We ran DFT (r2SCAN) on an O atom (bonded to 1 In and 2 Ga; 3.58 Å from the defect) at an O vacancy (charge 0; the missing O was bonded to 1 In and 2 Ga; nearest metals Ga at 1.7 Å, In at 1.9 Å, Ga at 2.4 Å, In at 3.3 Å and Ga at 3.4 Å) in amorphous InGaZnO4 (cooled at 3 K/ps) (remark: such values missed their lab check; a learned potential made the glass) and found that its quadrupole coupling C_Q of ¹⁷O is 4.44 MHz and its field-gradient asymmetry η is 0.12.